Calculated properties

SrAuSn₂ [Cmcm]
functional: r2SCAN
ρ: 7.84 g/cm^3

RbSrVS₄ [P2₁/m]
functional: r2SCAN+rVV10
elastic stiffness C46: -3.5 GPa

YBiCr2O6 [R3]
functional: r2SCAN+U
density of states effective mass for electrons: 0.45 m_e
conduction-band effective DOS at 300 K: 7.5e+18 per cm³
energy separation to the next conduction band of the same spin: 0.84 eV
energy of the opposite-spin conduction band minimum above the CBM: 0.18 eV
hole effective mass mh*: 4.8 m_e
density-of-states mass md* for holes: 7.1 m_e

SnB₂S₄ [Cccm], Sn-119 Mossbauer data
functional: r2SCAN
isomeric shift of Sn referred to CaSnO₃ or SnO₂: 4.10 mm/s
QS(Sn): -0.34 mm/s
Vzz(Sn): 4.03 ×10²¹ V/m²
asymmetry parameter η of the Sn EFG tensor: 0.36

CaLa₃GaSi₃ [Pmm2]
functional: r2SCAN
shear elastic modulus: 39.9 GPa
tensile modulus: 98.6 GPa
Poisson's ratio σ: 0.24
ρ: 4.88 g/cm^3
inverse volume compressibility: 62.0 GPa
universal elastic anisotropy (AU): 0.41

ScOF [P41212]
functional: r2SCAN
mh (∥ ab): 3.5 m_e
hole mass parallel to the c-axis: 5.2 m_e

LaInSn₂Cl₈ [P1̄]
functional: r2SCAN+rVV10
In NQCC (absolute value): 66.1 MHz
max. NQR freq. (In): 11.0 MHz
Vzz(Sn): -14.2 ×10²¹ V/m²
asymmetry parameter η of the Sn EFG tensor: 0.16

Cs₂LiLaAt₆ [Fm3̄m]
functional: HSE06
calculated smallest direct band-gap energy Eg,dir: 3.58 eV
calculated band gap in the presence of spin-orbit coupling: 2.92 eV
calculated lowest direct bandgap including spin-orbit interaction: 2.92 eV